Calculated properties

[HISS] ZnVO3 (Cmcm): magnetic moment = 0.20 Bohr magnetons per atom
[LDA] MnFeAuC (No. 10): magnetic moment = 1.05 Bohr magnetons per atom
[mBEEF] Ta5Fe (No. 123): magnetic moment = 0.10 Bohr magnetons per atom
[optB88-vdW] Ba2LaRuO6 (No. 148), under uniaxial strain of +1% in the [11-20] direction (remark: not the ground state): magnetic moment = 0.30 Bohr magnetons per atom